Simulation summary

Calculations on GeSi (space group #187) with r²SCAN (remark: signs depend on the cell's orientation) yield an ionic Pockels coefficient r22 of -0.01 pm/V.

With r²SCAN, we obtain for AlCaF$_{6}$In (space group #149) (remark: signs depend on the cell's orientation) an ionic Pockels coefficient r22 of 0.16 pm/V and an ionic Pockels coefficient r41 of 0.33 pm/V.

Calculations on Al5P3S3 (space group Pmm2) with r²SCAN (remark: signs depend on the cell's orientation) yield an ionic Pockels coefficient r51 of 0.14 pm/V and an ionic Pockels coefficient r13 of 0.42 pm/V.

Calculations on Mg$_{2}$SSe (space group #115) with r²SCAN (remark: signs depend on the cell's orientation) yield an ionic Pockels coefficient r51 of 0.67 pm/V and an ionic Pockels coefficient r13 of 0.67 pm/V.